DFT results

HSE gives Sr replacing Ga in monoclinic Ga2O3 (charge 0, spin 1/2, on the Ga site with 6 O at a mean 2.00 Å, about C1 symmetry, nucleus: Ga with 4 O at 1.82 to 1.86 Å, 2.92 Å from the atom with the most spin) (remark: a lower, rearranged state exists; the isotropic part lacks core polarization) an isotropic ⁶⁹Ga hyperfine coupling a of -33.1 MHz and an axial ⁶⁹Ga hyperfine coupling b (A∥ = a + 2b) of -0.67 MHz.

r²SCAN gives an extra Cl atom in amorphous Ta75Si25 (in one cell, at the most stable site, with nearby atoms Ta 2.35, Ta 2.38, Ta 2.38, Ta 2.40, Ta 2.47, Ta 2.48 Å away, without zero-point energy) (remark: not checked against measurements; the glass itself settled at a site, which makes this unsure; a most stable site has a host atom moved to another place, and a lower one may have been missed; a learned potential made the glass) a solution energy at the most stable site (per atom, from Cl2 gas) of 0.50 eV.

DD-PBE0 on HSE06 geometries predicts that Ca on Al's site next to Ge on Al's site in α-Al2O3 (R-3c) (charge +1, spin 1/2, about C1 symmetry) has a net spin on all the Al atoms of -0.02 electrons, a net spin on all the Ca atoms of 0.01 electrons, a net spin on all the Ge atoms of 0.00 electrons and a net spin on all the O atoms of 1.00 electrons.

r2SCAN+rVV10//rev-vdW-DF2 predicts that the reaction SiBr* → Br* + Si* on Si-terminated ZrSi2(021) (axes c < a < b) (remark: the same calculation in rev-vdW-DF2 missed its lab check) has an activation barrier from the adsorbed reactant of 0.64 eV.

GGA-PBEsol gives the band of the rock of CH3 bonded to C (the highest in wavenumber of 3 such; one mode per cell) at the reacting site after the step O-HfCl3* + iPrOH → O-HfCl2(OiPr)* + HCl (earlier: HfCl4 binds at O-H and loses Cl as HCl) on α-cristobalite SiO2(101) surface with 4.9 single silanol groups per nm² (lateral cell size 1.6 nm²) (remark: not checked against measurements; another conformer than in r2SCAN+rVV10; the product may have lower forms; rough, from few k-points) an infrared intensity (per cell, summed over both in-plane directions) of 25 km/mol.

PBEsol ΔSCF on r2SCAN+rVV10 geometries predicts that an N atom (in C9H17HfN2; bonded to 2 C and Hf, and to Hf of the surface; one of 2 alike) of the adsorbed product of the step O-H* + HfCp(NMe2)3 → O-Hf(C5H5)(NMe2)2* + HNMe2 on OH-terminated m-HfO2(-111) (terminal OH: 2.3 nm⁻², bridging OH: 2.3 nm⁻²) (adsorption density 0.76 nm⁻²) (remark: not checked against measurements; the product may have lower forms) has a core-level N 1s binding-energy shift (relative to N bonded to 2 C and Hf in gaseous HfCp(NMe2)3, a mean over 3 such atoms) of 0.14 eV.

r2SCAN ΔSCF on r2SCAN+rVV10 geometries predicts that a surface O atom (bonded to 3 La, and to Si of the adsorbate; 0.6 Å above the adsorbate-free surface's top heavy atom) beside intact adsorbed SiMe2(NMe2)2 on unfunctionalized (0001) face of hexagonal La2O3 (adsorption density 0.83 nm⁻²) (remark: its lab check passed, but had no case like this; the substrate's O line converged slowly; a little less sure, as it converged slowly) has a core-level O 1s binding-energy shift (relative to the substrate's own line) of 1.32 eV and a final-state (screening) part of the O 1s shift (relative to the substrate's own line) of 0.64 eV.

r2SCAN + T-matrix gives substitutional Er in Ge (q = +1, with off-site relaxation of the erbium atom) (remark: not checked against measurements; rough, as its electronic state depends on the k-points; sensitive to a small gap between the defect's levels; its structure depends on the supercell's size) a lowest resonant phonon-scattering frequency (sharp or broad, from the scattering phase shifts) of 1.1 THz.

DD-PBE0 on HSE06 geometries gives a H interstitial adjacent to Hf replacing Al in AlN (charge +1, spin 1/2, about Cs symmetry, nucleus: Al with 4 N at 1.88 to 1.90 Å, 3.63 Å from the atom with the most spin) (remark: this charge is never the stable one) a net spin on the atom (in its Voronoi cell) of 0.004 electrons.

r²SCAN gives silicon-doped Hf0.75Zr0.25O2 in the polar Pca2_1 phase, Si on 6.25% of cation sites (cell and ions relaxed to zero stress, single Hf23Zr7Si2O64 SQS cell) a mean static permittivity (at fixed strain) of 25.8, a static permittivity along the long axis a (at fixed strain) of 19.2, a static permittivity along b (at fixed strain) of 28.4 and a static permittivity along the polar axis c (at fixed strain) of 29.9.

HSE gives an O vacancy near the interface of HfO2 on Si(001) (2.7 Å into the amorphous HfO2 from interface 1, the upper (001) face of Si against HfO2, total charge 0, reaction: the O vacancy + H2 → 2 H on its cations) (remark: one path at one site in one model; the H2 is bound to the site; a doubtful saddle; no saddle lies above both ends; not checked against measurements) an energy of the transition state relative to the neutral site alone and H2 in the gas of 0.65 eV.

r2SCAN+rVV10//rev-vdW-DF2 gives CCCHC(O)CO* → CCCHCO* + CO* on Rh(100) (remark: the same calculation in rev-vdW-DF2 missed its lab check) an activation barrier from the adsorbed reactant of 0.23 eV.

r²SCAN gives a Zn atom (bonded to 4 O at 1.90 to 2.10 Å) in amorphous multicomponent oxide with In, Ga and Zn cations in a mole ratio of 1:3:2 (sample 6, generated by quenching, no defect introduced) (remark: such values missed their lab check; a learned potential made the glass) a quadrupole coupling C_Q of ⁶⁷Zn of 24.7 MHz and a field-gradient asymmetry η of 0.44.

PBEsol on r2SCAN geometries predicts that an extra Sn atom in amorphous silicon oxycarbide with 9% C and no H (charge 0, mean over cells' lowest sites) (remark: not checked against measurements; the glass is a bond-switching model) has a solution energy (against bulk Sn) of 1.26 eV and a solution energy (against a free Sn atom) of -2.31 eV.

GGA-PBEsol gives Hf0.5Zr0.5O2 (polar orthorhombic Pca2₁) doped with Mg on 6.25% of the cation sublattice and charge-balanced by vacancies on 3.12% of O sites (uniform switching with polar-spacer interchange, (111) film, ε_biax = +2%, one quasirandom Hf15Zr15Mg2O62 cell) (remark: not checked against measurements) a switching barrier of 37.5 meV per formula unit, an energy of the reversed state relative to the start, with the dopants left in place of 29.2 meV per formula unit and a spontaneous polarization (half the charge switched along c) of 41.3 μC/cm².

HSE predicts that Ga-on-Si substitution near the Si3N4/polar Al0.25Ga0.75N interfaces (1.7 Å inside a-Si3N4, from interface 1, the metal face (0001) of Al0.25Ga0.75N against Si3N4, at a 4-fold N-coordinated site) (remark: one site in one model) has a net spin moment (charge state 0) of 1 μB, a length of the Ga atom's shortest bond, to N (charge state 0) of 1.875 Å, an intrinsic atomic orbital (IAO) charge of the Ga atom (charge state 0) of 0.89 e and a largest Hirshfeld spin of one atom, on N (charge state 0) of 0.61 μB.